Simulation summary

Q: What does HISS give for a Ga dangling bond back-bonded to three As atoms near the Al<sub>2</sub>O<sub>3</sub>/In<sub>0.5</sub>Ga<sub>0.5</sub>As(110) interface (1.2 Å into the In0.5Ga0.5As from interface 1, the upper (110) face of In0.5Ga0.5As against Al2O3, total charge 0, reaction: Ga• + NH3 → Ga-NH2 + H) (remark: one path at one site in one model; the dangling bond's spin starts on another atom; the released atom ends up bonded, not free; not checked against measurements)?
A: The E<sub>TS</sub> − E<sub>IS</sub> is 1.27 eV, the back-reaction barrier, E<sub>b</sub>,rev is 1.92 eV and the reaction energy is -0.65 eV.

Task: estimate the r²SCAN result for polar o-ZrO<sub>2</sub> co-doped on the cation sublattice with Mg (6.25%) and W (6.25%) (zero pressure, single Zr<sub>28</sub>Mg<sub>2</sub>W<sub>2</sub>O<sub>64</sub> SQS realization, uniform (no nucleation or domain walls) switching through the tetragonal phase) (remark: not checked against measurements).
Answer: ferroelectric switching energy barrier 29.6 meV per formula unit, total energy change on polarization reversal with the dopant configuration frozen -1.8 meV per formula unit and c-axis spontaneous polarization, half the polarization change on switching 49.8 μC/cm²

Task: estimate the PBEsol on r2SCAN geometries result for an Pd atom inserted into amorphous Ta<sub>50</sub>N<sub>32</sub>O<sub>18</sub> (geometry-optimized from the largest cavities, site average) (remark: not checked against measurements; a learned potential made the glass; the glass settled further at some sites).
Answer: heat of solution relative to bulk Pd 0.87 eV

Q: What does r2SCAN ΔSCF give for Al on Hf's site next to W on Hf's site in monoclinic HfO2 [P21/c] (charge +1, atom: O with 1 W at 1.90 Å, 2 Hf at 2.14 to 2.20 Å and 1 O at 2.42 Å, 1.9 Å from the defect) (remark: such values missed their lab check)?
A: The O 1s XPS chemical shift vs. the equivalent site in the defect-free crystal is 0.36 eV, the O 1s core-level shift with respect to the site-averaged pristine bulk value is 0.60 eV, the initial-state contribution to the O 1s core-level shift relative to the same site in the perfect crystal is 0.67 eV and the screening contribution to the O 1s binding-energy shift with respect to the corresponding site in the pristine crystal is -0.31 eV.

Task: estimate the result of a mean-field microkinetic model on rev-vdW-DF2 (worse than guessing on published processes) for AB-type thermal ALD of MoSi<sub>2</sub> on silicon-terminated hexagonal MoSi<sub>2</sub>(10-11) (A = MoI<sub>4</sub>, B = Si<sub>3</sub>H<sub>8</sub>) (doses: 10 Pa for 2 s then 100 Pa for 10 s, with 5 s purges) (remark: this model missed its lab check; growth from the precursor alone may be false; whether it grows is reversed if a metal atom can join or leave the film with one halogen; saturation is unsure, as dense layers rebuild the surface; self-limited growth, off the film's composition).
Answer: net GPC (Mo, 100 °C) 0.25 atoms/nm² and net GPC (Si, 100 °C) 0.15 atoms/nm²

Task: estimate the PBEsol ΔSCF on r2SCAN+rVV10 geometries result for a surface Zr atom (bonded to 6 O, and to Cl of the adsorbate; 1.1 Å below the adsorbate-free surface's top heavy atom; one of 2 alike) beside intact adsorbed TaCl5 on clean m-ZrO<sub>2</sub>(-111) (at a coverage of 0.75/nm²) (remark: its lab check passed, but had no case like this; its calibration, in a metal, may not carry over; less sure for a transition metal in a compound).
Answer: Zr 3d5/2 core ionization energy (relative to the vacuum level of the surface with no adsorbate, calibrated using one experimental peak) 186.48 eV

Q: What does B3LYP-D4/C-PCM give for transition state 3 along the aqueous-phase H<sub>2</sub>O<sub>2</sub> oxidation pathway of the Ge-Si bond in cluster Ge(SiH<sub>3</sub>)(OH)F-SiH<sub>3</sub>, representing SiGe (3 further explicit waters, etchant at 1 mol/L, multistep oxidation; at this point: Ge-O forms, O-O breaks and 3 H transfers)?
A: The internuclear distance of the scissile Ge–Si bond to the leaving group is 4.500 Å, the imag. freq. (abs. value) is 410 cm-1, the bond-forming Ge–O distance is 2.476 Å and the ∠(incoming group···central atom–leaving group) is 28 °.

Task: estimate the rev-vdW-DF2 result for cyclo-C(CHCH<sub>2</sub>)CHCHCHCH adsorbed on Rh(100) (remark: this method missed its lab check).
Answer: E<sub>f</sub> (vs. CH<sub>4</sub>(g), H<sub>2</sub>(g)) 4.45 eV

Task: estimate the r2SCAN on HSE06 geometries result for Ir<sub>Al</sub> in α-aluminum oxide (charge +1, spin 1/2, about C3 symmetry, nucleus: O with 4 Al at 1.85 to 1.97 Å, 4.38 Å from the atom with the most spin, mean of 3 alike).
Answer: ¹⁷O quadrupole coupling constant 2.24 MHz and Voronoi spin population of the atom 0.003 electrons

Q: What does harmonic transition-state theory on RPBE//rev-vdW-DF2 give for the reaction C2H6* → 2 CH3* on Al/Cu-terminated θ-CuAl2(101) (remark: the reactant is unbound in this method, so this means little)?
A: The log10 of the forward rate constant in s⁻¹ at 200 °C is -12.1, the log10 of the forward rate constant in s⁻¹ at 300 °C is -7.7 and the log10 of the forward rate constant in s⁻¹ at 400 °C is -4.7.

Q: What does optB86b-vdW on r2SCAN geometries give for Sn diffusing by the vacancy mechanism in OsAl [Pm-3m] (substituting for Os, as a complex with a vacant Os site) (remark: not checked against measurements)?
A: The impurity–vacancy binding energy (positive if attractive) is 0.23 eV.

Q: What does HSE give for Be<sub>Si</sub> in ZrSiO<sub>4</sub> (zirconium silicate) [I4<sub>1</sub>/amd]?
A: The lower limit of the stable charge states is -2 e.

Q: What does r²SCAN give for the Zn<sub>Cu</sub>–V<sub>Cu</sub> complex in cuprite (copper(I) oxide) (charge 0, atom: Cu with 2 O at 1.85 to 1.86 Å, 2.7 Å from the defect)?
A: The Cu Bader charge q (ground state) is 0.53 e and the Bader charge difference Δq of Cu (defective minus pristine crystal) is -0.02 e.

Q: What does r2SCAN+rVV10 give for wurtzite ZnO with Cd on 25% of the cation sites ((0001) film at 0% biaxial strain, one quasi-random Zn36Cd12O48 cell, single domain) (remark: this method missed its lab check)?
A: The piezoelectric strain coefficient d<sub>33</sub>,f of a clamped thin film, normal to the film plane is 7.89 pm/V.

Q: What does r2SCAN+rVV10 give for single Y atom on freestanding 1T-PtSe<sub>2</sub> monolayer with two Se vacancies at nearest sites on opposite faces (remark: this method missed its lab check)?
A: The transition-state energy for penetration relative to the free atom is -6.85 eV, the saddle-point energy for Y permeation through the sheet, relative to bulk Y is -2.52 eV and the saddle-point energy for permeation through the sheet, relative to an adatom on the pristine sheet is -2.27 eV.

Q: What does HSE give for H_i in the interfacial region of GeO<sub>2</sub> on Ge(110) (depth of 4.8 Å in amorphous GeO<sub>2</sub> from interface 2, 1 O neighbor(s) in charge state +1, 1 O neighbor(s) in charge state -1) (remark: one site in one model; one charge is only metastable; the H stays a proton, with its electrons on the stack's own atoms; its depth differs with its charge; this method missed its lab check)?
A: The trap energy E<sub>T</sub> − E<sub>V</sub> for the +1/0 transition, referenced to the Ge valence band is 1.32 eV, the trap level depth E<sub>c</sub> − E<sub>t</sub> for the +1/0 transition, relative to E<sub>c</sub> of germanium is -0.66 eV, the E(+1/0) − E<sub>V</sub>, with E<sub>V</sub> of amorphous GeO<sub>2</sub> is 4.65 eV, the E<sub>C</sub> − E<sub>t</sub> (+1/0, a-GeO<sub>2</sub>) is 0.54 eV, the trap energy E<sub>T</sub> − E<sub>V</sub> for the +1/-1 transition, referenced to the Ge valence band is 0.90 eV and the trap level depth E<sub>c</sub> − E<sub>t</sub> for the +1/-1 transition, relative to E<sub>c</sub> of germanium is -0.23 eV.

Task: estimate the rev-vdW-DF2 result for atomic H adsorbed on Si-terminated Mo3Si(110) precovered with 8.9 Cl per nm² (1.35 nm² cell) (remark: this method missed its lab check on clean surfaces).
Answer: formation energy relative to H<sub>2</sub>(g) -0.23 eV and adsorption energy relative to that on the clean surface (positive = destabilized) -0.14 eV

Task: estimate the DD-r2SCAN result for the Hf<sub>Ga</sub>–V<sub>Ga</sub> complex in beta-gallium(III) oxide [C2/m] (4-fold O-coordinated Ga site (mean distance 1.84 Å) and 4-fold O-coordinated Ga site (mean distance 1.84 Å), total magnetic moment 2 μB for q = 0 and 1 μB for q = -1) (remark: it has rearranged away from the named sites; one charge is never the lowest (negative U); the host also self-traps holes; from an extrapolated curve; such barriers missed their lab check, and real ones can be far lower).
Answer: hole capture barrier E<sub>b</sub> (classical, CCD, initial charge state q = -1) 0.41 eV

Task: estimate the r²SCAN result for the F<sub>O</sub>–Sc<sub>Hf</sub> complex in HfZrO<sub>4</sub> (HZO) [Pc] (polar orthorhombic phase, Hf and Zr in alternate (001) planes, charge -2, on the O site with 2 Zr at 2.04 to 2.16 Å and 1 Hf at 2.13 Å, atom: F with 2 Zr at 2.20 to 2.25 Å, 1 Sc at 2.27 Å and 6 O at 2.53 to 2.83 Å, part of the defect).
Answer: F Bader charge q (ground state) -0.82 e

Task: estimate the transition-state theory on r2SCAN+rVV10 result for the reaction O-GaEt(OH)* + H2O → O-Ga(OH)2* + C2H6 (co-reactant's ligand exchange; following O-H* + GaEt3 → O-GaEt2* + C2H6 and then O-GaEt2* + H2O → O-GaEt(OH)* + C2H6; the grafted Ga is bonded to one O and one OH of the surface) on α-cristobalite SiO<sub>2</sub>(101) surface with 4.9 single silanol groups/nm² (simulation cell of area 1.63 nm²) (remark: this method missed its lab check on barriers; a higher saddle may lie on the way).
Answer: log10(k<sub>f</sub>/s⁻¹) at 400 °C starting from the adsorbed pre-reaction complex 0.7

Q: What does HSE06 on r2SCAN geometries give for a Zn atom (bonded to 4 O at 1.91 to 2.12 Å) in amorphous Ga-Zn oxide (Ga:Zn = 2:1) (defect-free, quenched sample 5) (remark: such values missed their lab check; a learned potential made the glass; the sign means little, as η is near 1)?
A: The ⁶⁷Zn C_Q is -16.1 MHz.

Q: What does r²SCAN give for an O atom (neighbours Ga at 1.88 Å (which has 4 O), Ga at 1.95 Å (3 O), Zn at 2.01 Å (5 O), In at 2.32 Å (5 O); 2.52 Å from the defect) at an O vacancy (charge 0; the missing O was bonded to 2 In, 1 Ga and 1 Zn; nearest metals Zn at 1.5 Å, Ga at 1.7 Å, In at 2.2 Å, In at 2.7 Å and In at 3.2 Å) in amorphous In-Ga-Zn oxide (In:Ga:Zn = 3:2:1) (remark: not checked against measurements; a learned potential made the glass; with the core hole its sign may differ)?
A: The initial-state O 1s core-level binding energy shift relative to the O average in the defect-free film is 0.31 eV and the O 1s binding energy shift in the initial-state approximation, relative to the same atom without the defect is 0.22 eV.

Task: estimate the r2SCAN with HSE06 band edges result for S<sub>O</sub> in bixbyite lanthana (remark: a further charge may be stable).
Answer: highest stable defect charge state 6 e and lower limit of the stable charge states -1 e

Q: What does r²SCAN give for Rh<sub>Pb</sub> in tetragonal PTO (remark: this charge state isn't settled)?
A: The nearest-neighbour Rh–O distance, charge state +2 is 1.92 Å, the Δr(Rh) from the lattice site, q = +2 is 0.72 Å, the nearest-neighbour Rh–O distance, charge state +1 is 1.91 Å and the Δr(Rh) from the lattice site, q = +1 is 0.75 Å.

Q: What does LDA give for Y-doped, O-deficient anatase TiO<sub>2</sub> (2 Y_Ti + 1 V_O in 12 f.u.) (space group P1, fully optimized lattice, most stable atomic arrangement found, axes referred to ideal anatase with a ≤ b) (remark: the same calculation in r2SCAN+rVV10 missed its lab check; the cell is polar, so this may be a frozen ferroelectric's response)?
A: The ratio of the soft-mode dielectric strength to the ionic permittivity along c is 0.14.

Task: estimate the PBEsol on r2SCAN geometries result for the recoil ejection of I from the surface of H-passivated Si(100)-2×1 (one H on every dimer atom) after H-to-I exchange at an areal density of 6.8 nm⁻² (1.18 nm² slab at 0 K, outermost I launched along the outward normal, 1 bond to substrate Si) (remark: the same calculation in r2SCAN missed its lab check on differences between elements' cohesive energies).
Answer: energy to remove a neutral I atom to infinity without relaxation 3.06 eV

Q: What does r2SCAN-D4/SMD//B3LYP-D4 give for Ge(GeH<sub>3</sub>)<sub>2</sub>(OH)-GeH<sub>3</sub> + F⁻ + NH<sub>4</sub>⁺ in water, Ge-Ge bond cleavage (cluster model of germanium) (reactants plus 3 explicit H2O, preformed etchant complex conc. 1 M, associative mechanism, alt. to lowest path found) (remark: this method missed its lab check; rough, as a constrained structure stands in for a saddle; ωB97M-V's barriers for Ge and SiGe are far above those from measured etch rates)?
A: The free energy of activation ΔG<sub>act</sub> (25 °C, max. rise from reactants or any prior minimum) is 121.8 kJ/mol.

Task: estimate the harmonic transition-state theory on rev-vdW-DF2 result for the migration of the cyclo[CCHCHCHCH] ligand from Ir(cyclo[CCHCHCHCH])(cod)* onto the Ir(211) surface, leaving Ir(cod)* (cod: 1,5-cyclooctadiene) (remark: this method missed its lab check on barriers; an adsorbate's ring lies on the surface, and has nearly left its metal; no saddle, and the path may rise further).
Answer: log10 of the forward rate constant in s⁻¹ at 200 °C 7.0, log10 of the forward rate constant in s⁻¹ at 300 °C 8.0 and log10 of the forward rate constant in s⁻¹ at 400 °C 8.7

Task: estimate the ωB97M-V/SMD//B3LYP-D4 result for the second transition state in the aqueous oxidation of the Si-H bond of SiH(SiH3)2-H (a cluster model of silicon) by HO2⁻ (6 further explicit waters, etchant at 1 mol/L, multistep oxidation; at this point: H-O forms, Si-H breaks and O-O breaks).
Answer: Wiberg bond order (WBO) of the silicon–hydrogen bond to the leaving group 0.52, intrinsic atomic orbital (IAO) charge on the Si center 0.50 e and IAO partial charge of the leaving hydrogen atom -0.17 e

Task: estimate the RPBE//rev-vdW-DF2 result for Hf(CH<sub>3</sub>) on the mixed hafnium/nitrogen-terminated HfN (100) surface (remark: the same calculation in rev-vdW-DF2 missed its lab check).
Answer: energy of formation from Hf(s), CH<sub>4</sub>(g) and H<sub>2</sub>(g) 2.15 eV

Q: What does r2SCAN on HSE06 geometries give for the Al<sub>Ga</sub>–F<sub>N</sub> complex in GaN (gallium nitride) (charge +1, spin 1/2, about Cs symmetry, nucleus: N with 4 Ga at 1.94 Å, 1.94 Å from the atom with the most spin) (remark: this charge is never the stable one; in a test radical the isotropic part was over 25% off the all-electron value)?
A: The isotropic ¹⁴N hfcc is 34.3 MHz and the ¹⁴N anisotropic hyperfine constant b (A∥ = a + 2b) is 3.74 MHz.

Q: What does LAK on r2SCAN geometries give for an O atom (bonded to 1 In, 1 Ga and 1 Zn; 3.23 Å from the defect) at an O vacancy (charge +2; the missing O was bonded to 2 In and 1 Ga; nearest metals Ga at 2.0 Å, In at 2.2 Å, In at 2.5 Å, Ga at 3.3 Å and Zn at 3.6 Å) in a-In–Ga–Zn–O with cation ratio In:Ga:Zn = 2:1:2 (remark: such values missed their lab check; a learned potential made the glass; includes a lasting rearrangement of the glass)?
A: The C_Q(¹⁷O) is 4.26 MHz.